PBE+D3(BJ) predicts that Se_Cl in Ti2N2ClBr (R3m) (substitution level 1/4) has a substitution energy of 2.45 eV.

DFT-PBEsol predicts that Sn_Al in AlGaAsSb (P3m1) (substitution level 1/9) (remark: doubtful) has a substitution energy of 0.83 eV.

DFT-PBE predicts that B_Si (site 4 of 8) in GeSi15 (Amm2) (substitution level 1/30) (remark: doubtful: it includes the strain energy of another functional's geometry) has a substitution energy of 0.84 eV.

PET-OMat-S (machine-learned potential) gives Ta substituting for Hf in HfTi3 (P4/mmm) (1 in 8) a substitution energy of 0.10 eV.